compound, case, functional, remark, ω_harm (intensity-weighted mean) [cm⁻¹], harmonic wavenumber after deuteration (H → D) [cm⁻¹]
a-SiO2 surface at a coverage of 4.1 OH/nm², "band of the Si-O stretch of OH bonded to Si (2 modes per cell) at the reacting site after the step O-H* + Si(nPr)(OMe)3 → O-Si(nPr)(OMe)2* + MeOH, 1.5 nm² supercell", r2SCAN+rVV10, "such values missed their lab check in r2SCAN+rVV10; one small patch, and a learned potential made the glass; the product may have lower forms; less sure, as it couples to atoms that were held", 963, 968